formula & case & theory & remark & result \\
\hline
amorphous In-Ga-Zn oxide (In:Ga:Zn = 1:2:1) & O atom (bonded to 2 Ga and 1 Zn at 1.83 to 1.94 Å), defect-free, quenched sample 8 & HSE06 on r2SCAN geometries & such values missed their lab check; a learned potential made the glass & quadrupole coupling C_Q of ¹⁷O 5.49 MHz \\
amorphous 1:1:2 indium-gallium-zinc oxide & O atom (bonded to 2 Ga and 1 Zn; 2.43 Å from the defect) at interstitial H (charge -1; as H on metal; nearest metals Zn at 1.6 Å, Ga at 1.7 Å, Ga at 3.5 Å, In at 3.5 Å and In at 3.6 Å) & LAK on r2SCAN geometries & such values missed their lab check; a learned potential made the glass; usually not the lowest form at this charge & quadrupole coupling C_Q of ¹⁷O 5.14 MHz \\
amorphous 2:1:3 indium-gallium-zinc oxide & O atom (bonded to 1 In and 2 Zn; 3.11 Å from the defect) at interstitial H (charge -1; as H on metal; nearest metals Zn at 1.7 Å, Zn at 1.8 Å, Zn at 1.9 Å, Ga at 3.5 Å and In at 3.5 Å) & HSE06 on r2SCAN geometries & such values missed their lab check; a learned potential made the glass; usually not the lowest form at this charge; includes a lasting rearrangement of the glass & quadrupole coupling C_Q of ¹⁷O 4.68 MHz \\
amorphous Ga-Zn oxide (Ga:Zn = 2:1) & O atom (bonded to 3 Ga and 1 Zn at 1.88 to 2.18 Å), defect-free, quenched sample 5 & r2SCAN meta-GGA & such values missed their lab check; a learned potential made the glass & quadrupole coupling C_Q of ¹⁷O -2.69 MHz; field-gradient asymmetry η 0.50 \\